DFT results

compound, symmetry, functional, shear modulus (VRH average) [GPa], VRH Young's modulus [GPa], elastic modulus C11 [GPa], elastic modulus C12 [GPa], elastic modulus C13 [GPa], elastic modulus C33 [GPa]
Ag5Cu3, P4/mmm, EAM (force field), 29.52, 81.44, 148.4, 78.64, 108.3, 128.0